First-principles data

RbHgInI4 [C2/m, monoclinic] was studied in r²SCAN+rVV10, where its energy above hull equals 64 meV/atom, its cohesive energy equals 2.24 eV/atom, its density equals 4.75 g/cm³ and its formation energy with spin-orbit coupling equals -0.786 eV/atom.

β-Sn2P2O7 [P-1] was studied in DFT-r2SCAN, where its energy above hull equals 25 meV/atom, its cohesive energy equals 5.05 eV/atom, its density equals 4.09 g/cm³ and its formation energy with spin-orbit coupling equals -2.030 eV/atom. In experiments on Sn2P2O7 (phase not stated), the density is 4.009 g/cm³ (amorphous powder).